compound	space group	case	measured	functional	remark	result
TiO2	No. 152	-	TiO2 (anatase, I41/amd): hole mass = 0.8 m_e (298 K)	AM05	doubtful	harmonic mean of the directional hole effective masses 1.663 m_e
GeSiO4	No. 5	at p = 4 GPa	-	vdW-DF-cx	-	m_e* 0.74 m_e
layered LiTiO2	No. 166	-	-	GGA-PBEsol	-	atomic volume 8.9 A^3/atom
In2AlP2As	No. 156	-	-	GGA-PBEsol	-	formation energy from the elements -0.27 eV/atom
SrBi2Te4	-	sheet	-	HSE06@PBE	-	electron affinity (EA) 4.11 eV
L12 Ni3Fe	No. 221	-	saturation moment per atom = 1.2 μB (Cu3Au type, ordered, approximate)	rev-vdW-DF2	-	magnetization M 1.17 μB per atom
Pd2GeSi	No. 123	at p = 8 GPa	-	GGA-PBE	-	lattice parameter along the a axis 3.014 Å; lattice parameter c 6.396 Å; ρ_calc 8.963 g/cm3; avg. NN distance r_NN 2.612 Å; mean Pd-site bond distance (CN = 12) 2.768 Å
Na2Zn2CSe	No. 99	uniaxial strain ∥ [001]: +2.4%, transverse dimensions constant	-	HSE06@PBE	-	calculated minimum direct band gap 1.267 eV